First-principles data

C2(ads) → 2 C(ads) on Ni<sub>2</sub>Al<sub>3</sub>(10-11) (Al termination) by optB88-vdW//rev-vdW-DF2 (remark: the same calculation in rev-vdW-DF2 missed its lab check; the saddle has no imaginary mode on a rigid slab; a much lower path may exist) -> reaction barrier measured from the adsorbed reactant 2.00 eV